| Crystal | Space group | Method | Excess enthalpy over a mechanical mixture of Cm MgHgZn2Se4 and Cm MgHgZn2S4 [meV/atom] |
|---|---|---|---|
| MgHgZn2Se3S | Cm, monoclinic | OFR2 | -8.520 |